{"formula": "CoNiInSb", "sg": "P21", "case": "(100) surface, 14.6 Å film", "xc": "HSE12s", "density of states within about 0.2 eV of the Fermi energy [states/eV per atom]": 0.259}